Calculated properties

formula & space group & system & functional & strain normal to the (001) plane [%] \\
\hline
Cd1 Ga2 Ge1 N4 & I-4 & +0.75% biaxial strain in the (001) plane & GGA-PBEsol & -0.857 \\